| Formula | Space group | System | Functional | Remark | Result |
|---|---|---|---|---|---|
| amorphous InGaZnO4 (cooled at 3 K/ps) | - | O atom (bonded to 1 In and 2 Ga at 1.82 to 2.09 Å), defect-free, quenched sample 4 | LAK on r2SCAN geometries | such values missed their lab check; a learned potential made the glass | ¹⁷O C_Q 5.40 MHz |
| Al(NMe2)3 adsorbed on hydroxylated α-Al2O3(0001), with 15.3 bridging OH per nm² | - | coverage 0.73 per nm², intact | r2SCAN+rVV10 | - | minimum Al-O distance between adsorbate Al and surface O 1.89 Å; min. d(H···N), H-bond with surface O-H as the donor 1.63 Å; largest Δd(Al-N) on adsorption 0.097 Å; largest Δd(C-N) on adsorption 0.014 Å |
| Ruddlesden-Popper Sr3Zr2O7 | - | (001) film at -2% biaxial strain, space group Cmc21, the ideal Ruddlesden-Popper cell's axes a ≤ b, single domain at 0 K and fixed strain | PBEsol | not checked against measurements | min. principal dielectric constant (static) 20.4; intermediate principal value of the static permittivity tensor 29.0; largest principal zero-frequency dielectric constant 34.2 |
| isolated system of one neutral argon atom and one neutral titanium atom | - | lowest electronic state found, the interaction energy over the bare nuclei's repulsion | scalar-relativistic r2SCAN | not checked against measurements; r2SCAN's free Ti atom has a configuration that isn't the lowest in CCSD(T) | screening function at an interatomic distance of 0.8 Å 0.0277; screening function at an interatomic distance of 0.9 Å 0.0195; screening function at an interatomic distance of 1 Å 0.0144; screening function at an interatomic distance of 1.1 Å 0.0111; screening function at an interatomic distance of 1.2 Å 0.00835; screening function at an interatomic distance of 1.3 Å 0.00627 |
| process ReI(g) + e⁻ → Re(g) + I⁺(g) + 2e⁻ | - | - | r2SCAN-D4//ωB97X-D3(BJ) | not checked against measurements; includes a large, rough spin-orbit shift; a ground state's spin is unsure | thermochemical threshold at 0 K 12.92 eV |
| aqueous conversion of [MoO3F(H2O)]⁻ (distorted trigonal bipyramidal, singlet) to [MoO2F(OH)2]⁻ (square pyramidal, singlet) | - | balanced by liquid water | ωB97M-V/SMD//B3LYP-D4 with no outer waters | not checked against measurements | ΔG°(25 °C) 5.9 kJ/mol |
| clean Ir(111) surface | - | surface Ir atom (bonded to 9 Ir, and to O of the adsorbate; 0.1 Å above the adsorbate-free surface's top heavy atom) beside intact adsorbed acetic acid, coverage 0.98 per nm² | PBEsol ΔSCF on r2SCAN+rVV10 geometries | - | Ir 4f7/2 core-electron binding energy (CEBE) from EF on a scale anchored to one measured line 60.70 eV; XPS chemical shift of Ir 4f7/2 from the substrate component -0.11 eV |
| the gas-phase dissociative electron attachment e⁻ + InCl2(AsH3) → InCl(AsH3)⁻ + Cl | - | - | B2GP-PLYP-D3(BJ)//ωB97X-D3(BJ) | not checked against measurements | thermochemical threshold at 0 K 1.56 eV |
| an isolated pair of neutral Na and Sr atoms | - | lowest electronic state found, positive if the Sr end is positive | scalar-relativistic r2SCAN | - | dipole at 0.2 Å internuclear separation 0.04 D; dipole at 0.25 Å internuclear separation 0.44 D; dipole at 0.3 Å internuclear separation 2.76 D; dipole at 0.35 Å internuclear separation 3.18 D; dipole at 0.4 Å internuclear separation 3.49 D; dipole at 0.45 Å internuclear separation 3.58 D |
| molybdenum disilicide (MoSi2) | I4/mmm | off-center substitutional S at the Mo site | PBEsol + defect scattering theory | not checked against measurements; only the initial slope, as a whole at.% may add far less | isotropic average of the dilute-limit defect resistivity per at.% 169 μΩ cm per at.% |
| monoclinic ZrO2 | P21/c | C on O's site next to C on O's site, in its lowest form at each charge | r2SCAN | not checked against measurements | relaxation volume of the defect with charge 0 9.2 Å³; slope of the defect formation energy versus biaxial strain in the (001) plane (tensile positive) for charge state 0 -51 meV/%; formation energy change per unit tensile strain under [100] uniaxial stress, defect charge 0 8 meV/% |
| BBB adsorbed on θ-CuAl2(001) with Al termination | - | - | rev-vdW-DF2 | this method missed its lab check | E_f (vs. BH3(g), H2(g)) -1.47 eV |
| amorphous indium gallium zinc oxide (In:Ga:Zn = 3:2:1 in atomic ratio) with interstitial fluorine | - | charge -1, as a fluoride ion, with F bonded to Ga at 2.04 Å, In at 2.21 Å | r2SCAN | a learned potential made the glass | largest harmonic vibrational wavenumber with only the defect atoms free to move 355 cm⁻¹; AIM charge q(F) of that atom -0.80 e |
| pristine p(2×2)-reconstructed Si(100) with buckled dimers | - | Si atom (in SiH3; bonded to 3 H, and to Si of the surface) of reacted SiH4 (split into SiH3 (on Si) and H (on Si)), coverage 0.85 per nm² | r2SCAN ΔSCF on r2SCAN+rVV10 geometries | its lab check passed, but had no case like this; other products may be lower | EB(Si 2p3/2) (adsorbate-free surface E_vac = 0, calibrated to one experimental line) 105.26 eV; XPS chemical shift of Si 2p3/2 from the substrate component 1.01 eV; Si 2p3/2 CLS in the initial-state approximation, relative to the substrate peak -0.15 eV; final-state (screening) contribution to the Si 2p3/2 binding energy shift from the substrate line 1.16 eV |
| gaseous butylphosphonic acid (BuPO3H2) | - | P atom (bonded to 3 O and C), isolated molecule | r2SCAN+rVV10 | - | P-O bond length (min) 1.47 Å; max. P-O bond distance 1.60 Å; d_P-C 1.79 Å |
| hexagonal wurtzite GaN with compensating cation and N vacancies at sublattice site fractions of 2.08% and 2.08% respectively | - | stress-free, Ga47N47 cell, uniform polarization reversal through the layered hexagonal structure | r2SCAN+rVV10 | this method missed its lab check; real films switch at far lower fields | intrinsic Ec from the steepest slope of the path (forward) 39.8 MV/cm; backward intrinsic coercive field (maximum-slope estimate from the switching path) 39.7 MV/cm |
| BHOC(CF3)(CHC(CF3)(O))* → hfac* + BH* on Cu(111) | - | hfac: hexafluoroacetylacetonate | rev-vdW-DF2 | this method missed its lab check | energy barrier for the surface reaction from the adsorbed initial state 1.14 eV |
| interstitial O in amorphous In-Ga oxide (In:Ga = 2:1) | - | at a site where it rests at charge 0 as a peroxide ion, with O bonded to In at 2.26 Å, In at 2.35 Å, and O bonded to Ga at 1.93 Å, In at 2.21 Å, In at 2.40 Å, Fermi level at the conduction band minimum, against ½O2 | r2SCAN | a learned potential made the glass; not checked against measurements, and a related check on crystals missed; one site in one model | ΔEf (charge 0) 0.96 eV |
| amorphous mixed oxide of indium, gallium and zinc in the atomic proportions 1:4:1 | - | O atom (bonded to 1 In and 2 Ga; 2.85 Å from the defect) at an O vacancy holding one H (charge +1; as H on metal; the missing O was bonded to 1 In and 2 Ga; nearest metals Ga at 1.9 Å, In at 2.5 Å, Ga at 2.9 Å, Ga at 2.9 Å and Ga at 3.3 Å) | LAK on r2SCAN geometries | such values missed their lab check; a learned potential made the glass | ¹⁷O C_Q 4.24 MHz |
| gas-phase dissociative electron attachment e⁻ + In(CH2Ph)Cl2 → In(CH2Ph)Cl⁻ + Cl | - | - | B2GP-PLYP-D3(BJ)//ωB97X-D3(BJ) | not checked against measurements | thermochemical threshold at 0 K 1.29 eV |
| clean Ru(0001) surface | - | reaction AlMe3 → AlMe2* + Me* (AlMe3 = trimethylaluminium) at a full inhibitor layer of bis(dimethylamino)dimethylsilane (bound by SiMe2(NMe2)2 → SiC6H17N2* + ½ H2; 1.9 per nm²), less one molecule per cell,, 1.57 nm² cell | rev-vdW-DF2//r2SCAN+rVV10 | not checked against measurements | reaction energy from the separated reactants to the adsorbed products -2.07 eV |
| bare MgO(100) | - | Si atom (in H9NSi3; bonded to 3 H and N) of reacted trisilylamine (rearranged), coverage 0.71 per nm² | HSE06 ΔSCF on r2SCAN+rVV10 geometries | its lab check passed, but had no case like this; other products may be lower | EB(Si 2p3/2) (adsorbate-free surface E_vac = 0, calibrated to one experimental line) 105.08 eV |
| monoclinic hafnium oxide | - | C-H pair (C_O–H_i), on the O site with 4 Hf neighbours at a mean 2.20 Å, net spin 1 μB at charge -2 and 0 μB at charge -3 | HISS | one charge is never the lowest (negative U); the pair isn't bound at some charges; this method missed its lab check | triple acceptor level (-2/-3) above Ev 3.86 eV; triple acceptor level (-2/-3) below Ec 2.71 eV |
| amorphous In-Ga-Zn oxide (In:Ga:Zn = 1:3:2) | - | In atom (bonded to 5 O; 3.63 Å from the defect) at an O vacancy holding two H (charge +2; as one H on metal and a hydroxyl; the missing O was bonded to 2 Ga and 1 Zn; nearest metals Ga at 1.7 Å, Zn at 1.9 Å, Ga at 2.5 Å, Ga at 3.1 Å and In at 3.5 Å) | LAK on r2SCAN geometries | such values missed their lab check, which had only other elements; a learned potential made the glass | quadrupole coupling constant C_Q of ¹¹⁵In 233 MHz |